Q: What does r2SCAN meta-GGA give for Cl_Co substitutional defect at the Σ9 (221)/[1-10] symmetric tilt GB in fluorite CoSi2 (solute coverage of 0.79 nm⁻²) (remark: not checked against measurements; the solute's site lies off the boundary plane)?
A: The ΔE_seg, most stable site, referenced to the like site in bulk CoSi2 (negative for binding) is 0.02 eV.